gold bismuth phosphide Au2BiP2 (Cmcm) by DFT-r2SCAN => CIE 1976 lightness 78, CIELAB a* -2, CIE 1976 b* coordinate 6, chroma in the CIE L*a*b* colour space 6
barium carbide BaC8 (Fddd) by DFT-r2SCAN => CIE 1976 lightness 81, CIELAB a* -1, CIE 1976 b* coordinate 7, chroma in the CIE L*a*b* colour space 7
cubic BaOsO3 by DFT-r2SCAN => CIE 1976 lightness 53, CIELAB a* 14, CIE 1976 b* coordinate 24, chroma in the CIE L*a*b* colour space 28
barium ruthenium niobium oxide Ba2RuNbO6 (Fm-3m) by DFT-r2SCAN => CIE 1976 lightness 59, CIELAB a* 10, CIE 1976 b* coordinate 4, chroma in the CIE L*a*b* colour space 10
Ca5LaAu6 intermetallic (Cmmm) by DFT-r2SCAN => CIE 1976 lightness 79, CIELAB a* 9, CIE 1976 b* coordinate 32, chroma in the CIE L*a*b* colour space 33
Dy6Ni2Ga intermetallic (Immm) by DFT-r2SCAN => CIE 1976 lightness 79, CIELAB a* 1, CIE 1976 b* coordinate 4, chroma in the CIE L*a*b* colour space 4
lanthanum magnesium zirconium oxide La2MgZrO (P4/mmm) by DFT-r2SCAN => CIE 1976 lightness 82, CIELAB a* -4, CIE 1976 b* coordinate 2, chroma in the CIE L*a*b* colour space 5
Hf2IrCu intermetallic (Fm-3m) by DFT-r2SCAN => CIE 1976 lightness 71, CIELAB a* 8, CIE 1976 b* coordinate 14, chroma in the CIE L*a*b* colour space 16